We ran transition-state theory on optB88-vdW//r2SCAN+rVV10 (no better than guessing on published processes) on the initial uptake of bis(tert-butylimido)bis(dimethylamido)molybdenum after the inhibitor aniline (100 Pa; a layer with a one-molecule gap in each cell wherever it stays) on bare Mo(110) versus amorphous Si₃N₄ with 4.3 NH₂ and 4.3 NH per nm² (at 10 Pa precursor) (remark: r2SCAN+rVV10 missed its lab check on sticking probabilities; first steps on ideal surfaces, not a film's selectivity; one patch of a glass that a learned potential made; the slab has a lower form; this approach missed its lab check on selectivity; uptake on Mo(110) is rough) and found that its log10[uptake rate on Mo(110) / uptake rate on Si₃N₄] at 150 °C is 2.0.